DFT results

formula; system; functional; remark; transition level above valence band of amorphous HfO2 (+2/0) [eV]
O-vacancy defect near the interface of an amorphous HfO2 film on amorphous SiO2; at a depth of 0.3 Å in amorphous HfO2 from interface 1; HISS; "one site in one model; a lower structure may be missing; the same calculation in HSE06 missed its lab check"; 3.73